Calculated properties

1. LaPb2NaS4 (space group I4/mmm, tetragonal), at 300 K: r2SCAN+rVV10 phonon frequency below which 50% of the heat is carried for a grain size of 100 nm 73 1/cm, phonon frequency below which 90% of the heat is carried for a grain size of 100 nm 162 1/cm
2. aluminium sulphide (space group R-3c, rhombohedral), at 300 K: DFT (r2SCAN) phonon frequency below which 50% of the heat is carried for a grain size of 100 nm 140 1/cm, phonon frequency below which 90% of the heat is carried for a grain size of 100 nm 289 1/cm
3. SrRh2Se4O12 (space group P2/m, monoclinic), at 600 K: DFT (r2SCAN) phonon frequency below which 50% of the heat is carried for a grain size of 100 nm 68 1/cm, phonon frequency below which 90% of the heat is carried for a grain size of 100 nm 236 1/cm
4. InCu2BSe4 (space group I-4, tetragonal), at 600 K: DFT (r2SCAN) phonon frequency below which 50% of the heat is carried for a grain size of 100 nm 39 1/cm, phonon frequency below which 90% of the heat is carried for a grain size of 100 nm 83 1/cm